| formula | system | functional | remark | result |
|---|---|---|---|---|
| (101) face of alpha-cristobalite SiO2 carrying 4.9 hydroxyls per square nanometre as single silanols | O atom (in C3H9O3Si; bonded to C and Si; accepting an H bond from O; one of 3 alike) of the adsorbed product of the step O-H* + SiPh(OMe)3 → O-Si(OMe)3* + C6H6, coverage 0.61 × 10¹⁴ cm⁻² | PBEsol ΔSCF on r²SCAN+rVV10 geometries | its lab check passed, but had no case like this; the product may have lower forms | O 1s core-electron binding energy (CEBE) from the adsorbate-free substrate's vacuum level on a scale anchored to one measured line 538.60 eV; O 1s core-level shift with respect to the substrate line 0.66 eV |
| hydroxylated α-Al2O3(0001), with 15.3 bridging OH per nm² | surface O atom (bonded to 2 Al, and to Si of the adsorbate; 0.1 Å above the adsorbate-free surface's top heavy atom; one of 2 alike) beside the adsorbed product of the step O-H* + O-SiMe2(NMe2)* → (O)2SiMe2* + HNMe2 (earlier: SiMe2(NMe2)2 binds at O-H and loses NMe2 as HNMe2), coverage 0.73 per nm² | PBEsol ΔSCF on r²SCAN+rVV10 geometries | its lab check passed, but had no case like this; the product may have lower forms | O 1s core-electron binding energy (CEBE) from the adsorbate-free substrate's vacuum level on a scale anchored to one measured line 534.80 eV; O 1s core-level shift with respect to the substrate line 0.45 eV |
| bare monoclinic HfO2(001) | surface O atom (bonded to 4 Hf; 2.8 Å below the adsorbate-free surface's top heavy atom) beside reacted H2O (split into OH (on Hf) and H (on O)), coverage 0.95 per nm² | r²SCAN ΔSCF on r²SCAN+rVV10 geometries | its lab check passed, but had no case like this; the surface is metastable, as it has a lower form; other products may be lower | O 1s core-electron binding energy (CEBE) from the adsorbate-free substrate's vacuum level on a scale anchored to one measured line 536.28 eV; O 1s core-level shift with respect to the substrate line 0.24 eV; initial-state contribution to the O 1s core-level shift relative to the substrate peak 0.18 eV; core-hole screening contribution to the O 1s BE shift relative to the substrate signal 0.06 eV |